Simulation summary

- B4 Al₀.₇₅Sc₀.₂₅N with 2.08% P occupancy of the anion site, cell and ions relaxed to zero stress, one Al₃₆Sc₁₂PN₄₇ SQS cell, single ferroelectric domain: r²SCAN+rVV10 (remark: not checked against measurements) piezoelectric constant e33 2.20 C/m², piezoelectric constant e31 -0.69 C/m², piezoelectric constant e15 -0.25 C/m², piezoelectric constant e31,f of a clamped film -1.80 C/m²
- underdense amorphous InGaZnO₄ of density 4.75 g/cm³, O atom (bonded to 3 In and 1 Ga at 1.87 to 2.38 Å), sample 4, generated by quenching, no defect introduced: r2SCAN (remark: such values missed their lab check; a learned potential made the glass) quadrupole coupling C_Q of ¹⁷O -2.68 MHz, field-gradient asymmetry η 0.62